First-principles data

1. amorphous indium-gallium oxide (1:2 In:Ga), O atom (bonded to 1 In and 2 Ga at 1.85 to 2.06 Å), defect-free, quenched sample 3: HSE06 on r²SCAN geometries (remark: such values missed their lab check; a learned potential made the glass) quadrupole coupling C_Q of ¹⁷O 5.57 MHz
2. amorphous indium gallium zinc oxide with an atomic ratio of In:Ga:Zn = 1:4:1, O atom (bonded to 2 Ga and 1 Zn; 3.39 Å from the defect) at an O vacancy (charge 0; the missing O was bonded to 1 In, 2 Ga and 1 Zn; nearest metals Ga at 1.5 Å, Zn at 1.7 Å, Ga at 2.3 Å, In at 2.3 Å and Ga at 3.5 Å): HSE06 on r²SCAN geometries (remark: such values missed their lab check; a learned potential made the glass) quadrupole coupling C_Q of ¹⁷O 4.13 MHz
3. amorphous gallium-zinc oxide (2:1 Ga:Zn), O atom (bonded to 2 Ga and 1 Zn; 3.73 Å from the defect) at an O vacancy with one H 2.5 Å away (charge -1; as H on metal; the missing O was bonded to 2 Ga and 2 Zn; the metals nearest to the vacant site are Zn at 1.6 Å, Ga at 2.1 Å, Ga at 2.2 Å, Zn at 2.4 Å and Ga at 3.6 Å): HSE06 on r²SCAN geometries (remark: such values missed their lab check; a learned potential made the glass; metals trap two of the electrons; the sign means little, as η is near 1) quadrupole coupling C_Q of ¹⁷O -4.73 MHz
4. amorphous indium-gallium oxide (1:5 In:Ga), O atom (bonded to 1 In and 2 Ga; 3.26 Å from the defect) at an O vacancy holding one H (charge +1; as H on metal; the missing O was bonded to 3 Ga; nearest metals Ga at 1.8 Å, Ga at 2.0 Å, Ga at 2.1 Å, Ga at 3.1 Å and Ga at 3.6 Å): LAK on r²SCAN geometries (remark: such values missed their lab check; a learned potential made the glass) quadrupole coupling C_Q of ¹⁷O 5.42 MHz
5. amorphous indium gallium zinc oxide with an atomic ratio of In:Ga:Zn = 3:2:1, O atom (bonded to 2 In and 1 Ga; 3.81 Å from the defect) at interstitial H (charge +1; as a hydroxyl; nearest metals Ga at 2.4 Å, In at 2.6 Å, Ga at 2.7 Å, Ga at 3.1 Å and Ga at 3.2 Å): HSE06 on r²SCAN geometries (remark: such values missed their lab check; a learned potential made the glass; includes a lasting rearrangement of the glass) quadrupole coupling C_Q of ¹⁷O 4.69 MHz
6. amorphous indium gallium zinc oxide with an atomic ratio of In:Ga:Zn = 2:3:1, O atom (bonded to 2 Ga and 1 Zn; 3.91 Å from the defect) at interstitial H (charge -1; as H on metal; nearest metals Ga at 1.6 Å, Ga at 2.3 Å, Ga at 2.5 Å, Ga at 2.7 Å and Ga at 3.0 Å): DFT (r2SCAN) (remark: such values missed their lab check; a learned potential made the glass; usually not the lowest form at this charge) quadrupole coupling C_Q of ¹⁷O 5.60 MHz, field-gradient asymmetry η 0.77
7. amorphous indium-gallium oxide (2:1 In:Ga), O atom (bonded to 3 In and 1 Ga; to 3 In and 2 Ga without the defect; 2.93 Å from the defect) at an O vacancy (charge +2; the missing O was bonded to 3 Ga; nearest metals Ga at 2.2 Å, Ga at 2.5 Å, Ga at 2.6 Å, Ga at 2.8 Å and Ga at 3.1 Å): HSE06 on r²SCAN geometries (remark: such values missed their lab check; a learned potential made the glass; the structure isn't a minimum in HSE06) quadrupole coupling C_Q of ¹⁷O 2.35 MHz
8. amorphous indium-zinc oxide (1:2 In:Zn), O atom (bonded to 1 In and 3 Zn; 2.58 Å from the defect) at interstitial H (charge -1; as H on metal; nearest metals Zn at 1.7 Å, Zn at 2.0 Å, In at 2.0 Å, In at 2.8 Å and Zn at 3.3 Å): DFT (r2SCAN) (remark: such values missed their lab check; a learned potential made the glass; it may ionize in a larger cell; usually not the lowest form at this charge; the sign means little, as η is near 1) quadrupole coupling C_Q of ¹⁷O -2.87 MHz, field-gradient asymmetry η 0.96